DFT results

| formula | system | functional | remark | mean Si–Co bond distance between adsorbate and surface [Å] | mean C–Co bond distance between adsorbate and surface [Å] | mean N–Co bond distance between adsorbate and surface [Å] | mean Bader charge of the largest adsorbed fragment of a molecule [e] | Δμ per cell vs. the uninhibited surface (positive for positive end outward) [e Å] |
|---|---|---|---|---|---|---|---|---|
| clean Co(0001) surface | full inhibitor layer of bis(dimethylamino)dimethylsilane (bound by SiMe2(NMe2)2 → SiC6H17N2* + ½ H2), surface cell area 1.47 nm², 0.7 molecules nm⁻² | r²SCAN+rVV10 | another form might fill its gaps | 2.83 | 2.04 | 2.19 | -0.36 | 1.13 |